Simulation summary

DFT (r2SCAN) predicts that Tm₂CoGe₂ (C2/m, #12) has a stiffness coefficient c11 of 185 GPa, a stiffness coefficient c12 of 57.5 GPa, a stiffness coefficient c13 of 48.1 GPa, a stiffness coefficient c22 of 192 GPa, a stiffness coefficient c23 of 69.9 GPa and a stiffness coefficient c33 of 178 GPa.
DFT (r2SCAN) predicts that Sc₂BiO (P4/nmm, #129) has a stiffness coefficient c11 of 149 GPa, a stiffness coefficient c12 of 122 GPa, a stiffness coefficient c13 of 33.2 GPa, a stiffness coefficient c33 of 180 GPa, a stiffness coefficient c44 of 26.2 GPa and a stiffness coefficient c66 of 86.5 GPa.